At the PBE+U level, NiMnBa$_{4}$O$_{6}$ (space group Cc) shows a magnetic moment of 0.25 μB/atom.
According to optB88-vdW, ordered Sn$_{0.5}$Si$_{0.5}$O$_{2}$ (space group C222$_{1}$) has a hole mass (harmonic mean over directions) of 3.479 m_e.
At the PBE+D3(BJ) level, PbSiP$_{2}$ (space group R3m) shows a lowest optical phonon at the zone centre (negative if imaginary) of 61.04 cm⁻¹.
At the revPBE+D3(BJ) level, HgCd$_{2}$SeTe$_{2}$ (space group I$\bar{4}$m2) shows an elastic constant C44 of 16.39 GPa, a Poisson's ratio (Hill average) of 0.384, a longitudinal speed of sound in a polycrystal of 3.058 km/s, a transverse speed of sound in a polycrystal of 1.329 km/s and an elastic Debye temperature of 140.2 K.
At the PET-OMAD-S (machine-learned potential) level, a sheet of WMoS4 (+2% biaxial strain in its plane) shows a lowest optical phonon at the zone centre (negative if imaginary) of 140.1 cm⁻¹.
At the SCAN level, MgSnO$_{3}$ (magnesium metastannate) (space group I4/mcm) shows a calculated band gap of 1.96 eV. When MgSnO3 (phase not stated) is measured, the optical gap is 3.38 eV (film, direct allowed, spray-deposited from 1:1 Mg:Sn solution, annealed at 500 C, Tauc plot).
According to SevenNet-l3i5 (machine-learned potential), ordered Ti$_{0.25}$Zr$_{0.75}$SeTe (space group P3m1) (remark: doubtful: it includes the strain energy of another functional's geometry) has a formation energy of -1.04 eV/atom.
At the SevenNet-0 (machine-learned potential) level, Al5P2As3 (space group R3m) shows a shear modulus (Hill average) of 35.91 GPa and a Young's modulus (Hill average) of 93.56 GPa.